First-principles data

[DFT (r2SCAN)] In5CuRh4(310) surface (No. 83) (remark: on (310), nearest to Rh): barrier to splitting gaseous H2 in r2SCAN = 0.06 eV